{"formula": "Cd3ZnSSe3", "sg": "Cm", "case": "+3% biaxial strain in the (001) plane", "xc": "DFT-PBE", "strain energy per atom [meV atom⁻¹]": 9.672, "avg. in-plane stress (+ = tension) [GPa]": 1.836}
{"formula": "B1 In1 P2", "sg": "P4̄m2, tetragonal", "case": "+3% biaxial strain in the (001) plane, other dimensions held", "xc": "DFT-PBE", "strain energy per atom [meV atom⁻¹]": 18.41, "avg. in-plane stress (+ = tension) [GPa]": 5.344}
{"formula": "Zn3SeTe2", "sg": "P3m1", "case": "+2% biaxial strain in the (0001) plane", "xc": "Stillinger-Weber (force field)", "strain energy per atom [meV atom⁻¹]": 7.531, "avg. in-plane stress (+ = tension) [GPa]": 2.152}
{"formula": "Hf1 N6 Zr5", "sg": "C2/m, monoclinic", "case": "+1% biaxial strain in the (100) plane", "xc": "PET-OMAD-S (machine-learned potential)", "strain energy per atom [meV atom⁻¹]": 3.246, "avg. in-plane stress (+ = tension) [GPa]": 4.349}
{"formula": "Pd1 Pt1 Se4", "sg": "P2₁/c, monoclinic", "case": "-1.6% uniaxial strain along [001]", "xc": "DFT-PBEsol", "strain energy per atom [meV atom⁻¹]": 3.212, "longitudinal stress in uniaxial tension (+) or compression (−) [GPa]": -2.880}
{"formula": "Ni1 P4 Si3", "sg": "I4̄2m, tetragonal", "case": "+0.75% biaxial strain in the (110) plane", "xc": "SevenNet-l3i5+D3(BJ) (machine-learned potential)", "strain energy per atom [meV atom⁻¹]": 0.726, "avg. in-plane stress (+ = tension) [GPa]": 0.916}
{"formula": "Mg5 O6 Zn1", "sg": "C2/m, monoclinic", "case": "+2.4% biaxial strain in the (001) plane, other dimensions held", "xc": "DFT-PBEsol", "strain energy per atom [meV atom⁻¹]": 11.75, "avg. in-plane stress (+ = tension) [GPa]": 8.206}
{"formula": "Ti5MoIr6", "sg": "Pm", "case": "-0.75% biaxial strain in the (010) plane", "xc": "PET-OMAD-S (machine-learned potential)", "strain energy per atom [meV atom⁻¹]": 1.788, "avg. in-plane stress (+ = tension) [GPa]": -2.669}